Q: What does LAK on r2SCAN geometries give for an O atom (bonded to 1 In and 2 Ga; 2.51 Å from the defect) at interstitial H (charge +1; as a hydroxyl; nearest metals Ga at 2.5 Å, In at 2.6 Å, Ga at 2.6 Å, Ga at 2.7 Å and In at 2.8 Å) in a-InGaO (In:Ga = 1:1) (remark: such values missed their lab check; a learned potential made the glass; includes a lasting rearrangement of the glass)?
A: The C_Q(¹⁷O) is 4.06 MHz.

Q: What does r2SCAN+rVV10 give for the reaction F* + H* → HF (ligand's removal by adsorbed hydrogen; following HF → F* + H*) on bare Co(0001) (0.84 nm² cell) (remark: not checked against measurements)?
A: The E_rxn to fully separated products is 1.50 eV, the reaction energy with products still adsorbed is 1.26 eV and the product desorption energy is 0.24 eV.